* amorphous In-Ga-Zn-O (In:Ga:Zn = 1:3:2), O atom (bonded to 2 In and 1 Ga at 1.84 to 2.19 Å), quenched sample no. 4, free of defects: HSE06 on r2SCAN geometries (remark: such values missed their lab check; a learned potential made the glass) C_Q(¹⁷O) 5.28 MHz
* amorphous In-Ga-Zn-O (In:Ga:Zn = 2:1:1), O atom (bonded to 2 In and 2 Zn; 3.03 Å from the defect) at an O vacancy (charge 0; the missing O was bonded to 2 In and 1 Ga; nearest metals Ga at 1.6 Å, In at 1.9 Å, In at 2.6 Å, Zn at 2.7 Å and Zn at 2.9 Å): LAK on r2SCAN geometries (remark: such values missed their lab check; a learned potential made the glass) C_Q(¹⁷O) 1.81 MHz